[GFN1-xTB (tight binding)] orthorhombic Ti3VN4 (No. 65), -1.5% (001) biaxial strain: strain-induced change in total energy = 3.961 meV atom⁻¹, ⟨σ∥⟩ (tension positive) = -5.700 GPa
[r²SCAN] Co3Zn4 (R-3m) (remark: doubtful: the cells may differ in a second way, such as a distortion that only some of them made, so their differences needn't come from the stated change): elastic tensor component C33 = 240.5 GPa, elastic tensor component C44 = 43.41 GPa
[MS1] tetragonal ordered Ir3Sn0.5Ge0.5 (No. 132) (remark: doubtful: it includes the strain energy of another functional's geometry): E_form = 0.05 eV per atom
[MACE-MPA-0 (machine-learned potential)] rhombohedral K2InBiI6 (No. 146): E_form = -1.04 eV per atom
[rev-vdW-DF2] rhombohedral ordered Bi2Se1.5Te1.5 (No. 166): E_form = -0.30 eV per atom
[r²SCAN] trigonal Hg5ZnS4Te2 (No. 156): computed bandgap energy = 0.00 eV
[r²SCAN] tetragonal Ge2SiN4 (No. 122), -2% [001] uniaxial strain: volume per atom = 10.6 Å^3/atom
[SevenNet-0 (machine-learned potential)] SrCuSi2 (Cmcm): bulk modulus B0 = 66 GPa
[r²SCAN] NbNi2 (P63/mmc), -3% biaxial strain in the (0001) plane: strain component in the direction normal to (0001) = 2.344 %
[rev-vdW-DF2] MgIn2Se4 (Fd-3m): E_form = -0.71 eV per atom
[HSE06] tetragonal SrLa2Te2F4 (No. 139), -1% [001] uniaxial strain: volume per atom = 21.0 Å^3/atom
[HSE06] Mg2GaSbN4 (Pmn21): volume per atom = 12.8 Å^3/atom